First-principles data

* Co1 O2 Se2 Sr2 Zn1 (P3m1, trigonal), -0.5% uniaxial strain parallel to [11-20]: PBEsol+DMFT (remark: not the ground state) largest screened d-shell local moment in the paramagnetic phase 2.838 μ_B, instantaneous d-shell moment (maximum over sites) 2.871 μ_B
* D019 Fe3Sn (P63/mmc), -1.2% biaxial strain in the (0001) plane: PBEsol+DMFT largest screened d-shell local moment in the paramagnetic phase 1.846 μ_B, instantaneous d-shell moment (maximum over sites) 2.356 μ_B, quasiparticle mass renormalization 4.949
* Ga2 Mg1 Ti1 (P4/mmm, tetragonal), +1.6% uniaxial strain parallel to [001]: PBEsol+DMFT largest screened d-shell local moment in the paramagnetic phase 0.246 μ_B, instantaneous d-shell moment (maximum over sites) 1.693 μ_B, quasiparticle mass renormalization 1.278
* Bi1 Lu2 O2 P1 Pd2 (P4mm, tetragonal): PBEsol+DMFT largest screened d-shell local moment in the paramagnetic phase 0.045 μ_B, instantaneous d-shell moment (maximum over sites) 0.775 μ_B, quasiparticle mass renormalization 1.028
* S2 Se2 Sn1 Ti1 (P3m1, trigonal): PBEsol+DMFT largest screened d-shell local moment in the paramagnetic phase 0.045 μ_B, instantaneous d-shell moment (maximum over sites) 1.436 μ_B
* Nb2C (niobium hemicarbide) (P-3m1, trigonal): PBEsol+DMFT largest screened d-shell local moment in the paramagnetic phase 0.000 μ_B, instantaneous d-shell moment (maximum over sites) 1.683 μ_B, quasiparticle mass renormalization 1.078
* B2 rhodium aluminide, -2% uniaxial strain parallel to [110]: PBEsol+DMFT largest screened d-shell local moment in the paramagnetic phase 0.000 μ_B, instantaneous d-shell moment (maximum over sites) 1.119 μ_B, quasiparticle mass renormalization 1.072
* CsCl-type RuSi (Pm-3m), +3.38% shear strain between [110] and [001]: PBEsol+DMFT largest screened d-shell local moment in the paramagnetic phase 0.021 μ_B, instantaneous d-shell moment (maximum over sites) 1.397 μ_B, quasiparticle mass renormalization 1.059
* Nb1 O4 W1 (Pm, monoclinic): PBEsol+DMFT largest screened d-shell local moment in the paramagnetic phase 0.115 μ_B, instantaneous d-shell moment (maximum over sites) 1.494 μ_B, quasiparticle mass renormalization 1.064
* Ag2 Co1 Ni3 (P2/m, monoclinic), fixed CoNi3Cu2 cell: PBEsol+DMFT largest screened d-shell local moment in the paramagnetic phase 1.046 μ_B, instantaneous d-shell moment (maximum over sites) 1.634 μ_B, quasiparticle mass renormalization 2.463
* Hf1 Ni1 Pt2 (I4/mmm, tetragonal): PBEsol+DMFT largest screened d-shell local moment in the paramagnetic phase 0.208 μ_B, instantaneous d-shell moment (maximum over sites) 1.020 μ_B, quasiparticle mass renormalization 1.382
* Nb1 O4 Ti1 (I-4m2, tetragonal), +2% uniaxial strain parallel to [001]: PBEsol+DMFT largest screened d-shell local moment in the paramagnetic phase 0.785 μ_B, instantaneous d-shell moment (maximum over sites) 1.357 μ_B, quasiparticle mass renormalization 3.577
* niobium germanium carbide MAX phase: PBEsol+DMFT largest screened d-shell local moment in the paramagnetic phase 0.063 μ_B, instantaneous d-shell moment (maximum over sites) 1.692 μ_B, quasiparticle mass renormalization 1.059
* CoGe2 (cobalt digermanide) (I4/mcm, tetragonal): PBEsol+DMFT largest screened d-shell local moment in the paramagnetic phase 0.104 μ_B, instantaneous d-shell moment (maximum over sites) 1.378 μ_B, quasiparticle mass renormalization 1.244
* TiTaN (P4/nmm): PBEsol+DMFT largest screened d-shell local moment in the paramagnetic phase 0.079 μ_B, instantaneous d-shell moment (maximum over sites) 1.458 μ_B, quasiparticle mass renormalization 1.065
* Al1 Ga1 Pt1 Ru1 (F-43m, cubic): PBEsol+DMFT largest screened d-shell local moment in the paramagnetic phase 0.095 μ_B, instantaneous d-shell moment (maximum over sites) 1.393 μ_B, quasiparticle mass renormalization 1.111
* Al1 Hf1 Ni1 Ru1 (F-43m, cubic): PBEsol+DMFT largest screened d-shell local moment in the paramagnetic phase 0.112 μ_B, instantaneous d-shell moment (maximum over sites) 1.414 μ_B, quasiparticle mass renormalization 1.205
* LaTi2Zn (P4/mmm), on the lattice of LaSc2Zn: PBEsol+DMFT largest screened d-shell local moment in the paramagnetic phase 0.721 μ_B, instantaneous d-shell moment (maximum over sites) 1.848 μ_B, quasiparticle mass renormalization 1.562
* Co1 Mo3 (Immm, orthorhombic): PBEsol+DMFT largest screened d-shell local moment in the paramagnetic phase 0.859 μ_B, instantaneous d-shell moment (maximum over sites) 1.761 μ_B, quasiparticle mass renormalization 1.948
* Cr2RhAu5 (I4/mmm): PBEsol+DMFT largest screened d-shell local moment in the paramagnetic phase 4.364 μ_B, instantaneous d-shell moment (maximum over sites) 4.445 μ_B
* Ge1 Sr1 Ti1 (P4/nmm, tetragonal), fixed SrMnGe cell: PBEsol+DMFT largest screened d-shell local moment in the paramagnetic phase 0.492 μ_B, instantaneous d-shell moment (maximum over sites) 1.702 μ_B, quasiparticle mass renormalization 1.367
* Nb3 Ta2 W1 (R-3m, rhombohedral): PBEsol+DMFT largest screened d-shell local moment in the paramagnetic phase 0.000 μ_B, instantaneous d-shell moment (maximum over sites) 1.718 μ_B, quasiparticle mass renormalization 1.039
* Ni1 V1 (P4/mmm, tetragonal): PBEsol+DMFT largest screened d-shell local moment in the paramagnetic phase 0.264 μ_B, instantaneous d-shell moment (maximum over sites) 1.907 μ_B, quasiparticle mass renormalization 1.394
* ordered Zr0.5Ti0.5B2 (Immm, orthorhombic): PBEsol+DMFT largest screened d-shell local moment in the paramagnetic phase 0.061 μ_B, instantaneous d-shell moment (maximum over sites) 1.545 μ_B, quasiparticle mass renormalization 1.064
* Ge1 Ni7 (Fm-3m, cubic), (001) plane strained biaxially by +2.4%: PBEsol+DMFT largest screened d-shell local moment in the paramagnetic phase 0.301 μ_B, instantaneous d-shell moment (maximum over sites) 1.046 μ_B, quasiparticle mass renormalization 2.016
* Li2 Mn1 Se4 Sn1 (I-4, tetragonal), +3% (001) biaxial strain, out-of-plane dimension fixed: PBEsol+DMFT largest screened d-shell local moment in the paramagnetic phase 4.822 μ_B, instantaneous d-shell moment (maximum over sites) 4.840 μ_B
* In1 Ru2 Sn1 (P4/mmm, tetragonal): PBEsol+DMFT largest screened d-shell local moment in the paramagnetic phase 0.069 μ_B, instantaneous d-shell moment (maximum over sites) 1.431 μ_B, quasiparticle mass renormalization 1.165
* Co1 P2 Ru1 Y1 (F222, orthorhombic): PBEsol+DMFT largest screened d-shell local moment in the paramagnetic phase 0.172 μ_B, instantaneous d-shell moment (maximum over sites) 1.435 μ_B, quasiparticle mass renormalization 1.195
* In1 Sn1 Ti6 (Pm-3, cubic): PBEsol+DMFT largest screened d-shell local moment in the paramagnetic phase 0.318 μ_B, instantaneous d-shell moment (maximum over sites) 1.692 μ_B, quasiparticle mass renormalization 1.345
* Al2 Ta1 Ti1 (Cmmm, orthorhombic): PBEsol+DMFT largest screened d-shell local moment in the paramagnetic phase 0.201 μ_B, instantaneous d-shell moment (maximum over sites) 1.619 μ_B, quasiparticle mass renormalization 1.131
* N1 Sc2 Ti1 Zn1 (P4/mmm, tetragonal): PBEsol+DMFT largest screened d-shell local moment in the paramagnetic phase 0.189 μ_B, instantaneous d-shell moment (maximum over sites) 1.622 μ_B, quasiparticle mass renormalization 1.159
* Fe2 I1 Li1 O6 (R3, rhombohedral), fixed LiNi2IO6 cell: PBEsol+DMFT largest screened d-shell local moment in the paramagnetic phase 4.686 μ_B, instantaneous d-shell moment (maximum over sites) 4.714 μ_B